Computed values

With r2SCAN, we obtain for ScGeNbO6 [P42nm] a high-frequency relative permittivity of 4.91, an ionic part of the relative permittivity of 23.6, a refraction index of 2.21, a birefringence magnitude of 0.115, a normal-incidence reflectance below the band gap of 0.143 and a clamped-ion polarisability of 13.4 Å³ per formula unit. With r2SCAN, we obtain for SrHfO3 [Cmcm] (remark: has imaginary modes) a high-frequency relative permittivity of 4.08, a refraction index of 2.02, a birefringence magnitude of 0.017, a normal-incidence reflectance below the band gap of 0.114, a clamped-ion polarisability of 8.27 Å³ per formula unit and a frequency of the highest polar LO mode of 722 cm^-1. Calculations on triclinic Ga2MnTeS3 [No. 1] with HSE06 yield a high-frequency relative permittivity of 5.80, a refraction index of 2.41, a birefringence magnitude of 0.063, a normal-incidence reflectance below the band gap of 0.171 and a clamped-ion polarisability of 25.0 Å³ per formula unit. With r2SCAN, we obtain for tetragonal ZnBeGe2As4 [No. 82] a high-frequency relative permittivity of 12.2, an ionic part of the relative permittivity of 1.31, a refraction index of 3.49, a birefringence magnitude of 0.033, a normal-incidence reflectance below the band gap of 0.307 and a clamped-ion polarisability of 31.8 Å³ per formula unit. Calculations on monoclinic Nd2O4 [No. 12] with r2SCAN yield a high-frequency relative permittivity of 4.05, an ionic part of the relative permittivity of 9.02, a refraction index of 2.01, a birefringence magnitude of 0.083, a normal-incidence reflectance below the band gap of 0.113 and a clamped-ion polarisability of 10.5 Å³ per formula unit. With r2SCAN, we obtain for wurtzite AlN a high-frequency relative permittivity of 4.20, an ionic part of the relative permittivity of 3.98, a refraction index of 2.05, a birefringence magnitude of 0.047, a normal-incidence reflectance below the band gap of 0.118 and a clamped-ion polarisability of 2.56 Å³ per formula unit. Experimentally, it has an electronic permittivity of 4.6 and a refractive index of 2.2 (wurtzite, 300 K). With HSE06, we obtain for monoclinic SrTiAs2O8 [No. 12] a high-frequency relative permittivity of 3.33, a refraction index of 1.82, a birefringence magnitude of 0.068, a normal-incidence reflectance below the band gap of 0.085 and a clamped-ion polarisability of 17.3 Å³ per formula unit. With r2SCAN, we obtain for Ba3(BO3)2 [R-3c] a high-frequency relative permittivity of 3.11, an ionic part of the relative permittivity of 8.01, a refraction index of 1.76, a birefringence magnitude of 0.148, a normal-incidence reflectance below the band gap of 0.077 and a clamped-ion polarisability of 17.4 Å³ per formula unit. As measured, Ba3(BO3)2 (phase not stated) has a refractive index of 1.768 (at 589 nm, greatest principal value). With r2SCAN and r2SCAN+rVV10, we obtain for monoclinic magnesium cadmium telluride MgCdTe2 [No. 8] a high-frequency relative permittivity of 6.04, an ionic part of the relative permittivity of 2.60, a refraction index of 2.46, a birefringence magnitude of 0.018, a normal-incidence reflectance below the band gap of 0.178 and a clamped-ion polarisability of 20.3 Å³ per formula unit. Calculations on Cs3TiF7 [P4/mbm] with r2SCAN yield a high-frequency relative permittivity of 2.33, an ionic part of the relative permittivity of 7.83, a refraction index of 1.53, a birefringence magnitude of 0.015, a normal-incidence reflectance below the band gap of 0.043 and a clamped-ion polarisability of 16.3 Å³ per formula unit. With r2SCAN and r2SCAN+rVV10, we obtain for tetragonal Sr4GeTe5 [No. 79] a high-frequency relative permittivity of 6.74, an ionic part of the relative permittivity of 24.8, a refraction index of 2.60, a birefringence magnitude of 0.138, a normal-incidence reflectance below the band gap of 0.197 and a clamped-ion polarisability of 55.7 Å³ per formula unit. With HSE06, we obtain for tetragonal yttrium indium vanadium oxide YInV2O8 [No. 119] a high-frequency relative permittivity of 4.03, a refraction index of 2.01, a birefringence magnitude of 0.152, a normal-incidence reflectance below the band gap of 0.112 and a clamped-ion polarisability of 18.4 Å³ per formula unit. Calculations on monoclinic barium strontium calcium telluride Ba3SrCa2Te6 [No. 12] with HSE06 yield a high-frequency relative permittivity of 5.52, a refraction index of 2.35, a birefringence magnitude of 0.014, a normal-incidence reflectance below the band gap of 0.162 and a clamped-ion polarisability of 65.8 Å³ per formula unit. Calculations on HfZrON2 [I4mm] with HSE06 yield a high-frequency relative permittivity of 4.73, a refraction index of 2.18, a birefringence magnitude of 0.330, a normal-incidence reflectance below the band gap of 0.137 and a clamped-ion polarisability of 11.6 Å³ per formula unit. With r2SCAN, we obtain for rhombohedral TaAgO3 [No. 161] a high-frequency relative permittivity of 5.91, a refraction index of 2.43, a birefringence magnitude of 0.008, a normal-incidence reflectance below the band gap of 0.174, a clamped-ion polarisability of 8.98 Å³ per formula unit and a frequency of the highest polar LO mode of 770 cm^-1. With r2SCAN, we obtain for MgZnTi2O6 [R3] a high-frequency relative permittivity of 4.86, an ionic part of the relative permittivity of 16.4, a refraction index of 2.20, a birefringence magnitude of 0.246, a normal-incidence reflectance below the band gap of 0.141 and a clamped-ion polarisability of 13.8 Å³ per formula unit. With HSE06, we obtain for Mg2GaO2(BO3) [Pbam] a high-frequency relative permittivity of 3.05, a refraction index of 1.75, a birefringence magnitude of 0.009, a normal-incidence reflectance below the band gap of 0.074 and a clamped-ion polarisability of 8.14 Å³ per formula unit. With HSE06, we obtain for Ba2OTe [P4/nmm] a high-frequency relative permittivity of 4.76, a refraction index of 2.18, a birefringence magnitude of 0.073, a normal-incidence reflectance below the band gap of 0.138 and a clamped-ion polarisability of 16.8 Å³ per formula unit. Calculations on Tm2Mn2O7 [Fd-3m] with HSE06 yield a high-frequency relative permittivity of 6.08, a refraction index of 2.47, a birefringence magnitude of 0.000, a normal-incidence reflectance below the band gap of 0.179 and a clamped-ion polarisability of 17.7 Å³ per formula unit. With r2SCAN, we obtain for orthorhombic calcium tantalum oxide CaTa2O6 [No. 62] a high-frequency relative permittivity of 4.56, an ionic part of the relative permittivity of 35.5, a refraction index of 2.13, a birefringence magnitude of 0.182, a normal-incidence reflectance below the band gap of 0.131 and a clamped-ion polarisability of 14.5 Å³ per formula unit. With r2SCAN, we obtain for gamma-Si3N4 [Fd-3m] a high-frequency relative permittivity of 4.90, an ionic part of the relative permittivity of 7.11, a refraction index of 2.21, a birefringence magnitude of 0.000, a normal-incidence reflectance below the band gap of 0.143 and a clamped-ion polarisability of 7.80 Å³ per formula unit. Experimentally, Si3N4 (amorphous) has an electronic permittivity of 4.2. Experimentally, Si3N4 (amorphous, noncrystalline) has a refractive index of 2.022 (at 619.9 nm). Calculations on monoclinic AuCuSeS3 [No. 11] with HSE06 yield a high-frequency relative permittivity of 9.95, a refraction index of 3.16, a birefringence magnitude of 0.603, a normal-incidence reflectance below the band gap of 0.269 and a clamped-ion polarisability of 22.0 Å³ per formula unit. With r2SCAN and HSE06, we obtain for triclinic silver gold fluoride AgAuF5 [No. 2] a high-frequency relative permittivity of 3.48, an ionic part of the relative permittivity of 2.03, a refraction index of 1.86, a birefringence magnitude of 0.595, a normal-incidence reflectance below the band gap of 0.091 and a clamped-ion polarisability of 11.6 Å³ per formula unit. Calculations on triclinic GaInZnSe2S2 [No. 1] with HSE06 yield a high-frequency relative permittivity of 5.75, a refraction index of 2.40, a birefringence magnitude of 0.031, a normal-incidence reflectance below the band gap of 0.169 and a clamped-ion polarisability of 25.0 Å³ per formula unit. Calculations on rhombohedral Y2S3O12 [No. 167] with HSE06 yield a high-frequency relative permittivity of 2.25, a refraction index of 1.50, a birefringence magnitude of 0.015, a normal-incidence reflectance below the band gap of 0.040 and a clamped-ion polarisability of 20.4 Å³ per formula unit. Calculations on Li4Be3P3O12Br sodalite with HSE06 yield a high-frequency relative permittivity of 2.44, a refraction index of 1.56, a birefringence magnitude of 0.000, a normal-incidence reflectance below the band gap of 0.048 and a clamped-ion polarisability of 20.3 Å³ per formula unit. With HSE06, we obtain for CsFeMo2O8 [P-3] a high-frequency relative permittivity of 3.20, a refraction index of 1.79, a birefringence magnitude of 0.096, a normal-incidence reflectance below the band gap of 0.080 and a clamped-ion polarisability of 22.3 Å³ per formula unit. Calculations on CuAu-ordered Ga2AsP with HSE06 yield a high-frequency relative permittivity of 9.75, a refraction index of 3.12, a birefringence magnitude of 0.004, a normal-incidence reflectance below the band gap of 0.265 and a clamped-ion polarisability of 15.3 Å³ per formula unit. With r2SCAN, we obtain for tetragonal Pd2OF2 [No. 141] a high-frequency relative permittivity of 4.98, an ionic part of the relative permittivity of 1.24, a refraction index of 2.23, a birefringence magnitude of 0.344, a normal-incidence reflectance below the band gap of 0.145 and a clamped-ion polarisability of 12.8 Å³ per formula unit. Calculations on orthorhombic InOF [No. 70] with HSE06 yield a high-frequency relative permittivity of 3.29, a refraction index of 1.81, a birefringence magnitude of 0.028, a normal-incidence reflectance below the band gap of 0.084 and a clamped-ion polarisability of 3.91 Å³ per formula unit. With HSE06, we obtain for trigonal Ho2CF2 [No. 164] a high-frequency relative permittivity of 5.66, a refraction index of 2.38, a birefringence magnitude of 0.551, a normal-incidence reflectance below the band gap of 0.166 and a clamped-ion polarisability of 10.4 Å³ per formula unit. With r2SCAN, we obtain for monoclinic tantalum oxide Ta2O5 [No. 8] a high-frequency relative permittivity of 4.83, an ionic part of the relative permittivity of 23.8, a refraction index of 2.20, a birefringence magnitude of 0.197, a normal-incidence reflectance below the band gap of 0.140 and a clamped-ion polarisability of 12.0 Å³ per formula unit. As measured, Ta2O5 (phase not stated) has an electronic permittivity of 4.84 (from refractive index squared) and a refractive index of 2.24 (single crystal, at 514.5 nm).